[r2SCAN] Rb2AuSn (C2/c), ISPIN = 1: formation energy per atom = -0.27 eV atom⁻¹
[r2SCAN] Na2Sr(SO4)2 (R-3m): formation energy per atom = -2.16 eV atom⁻¹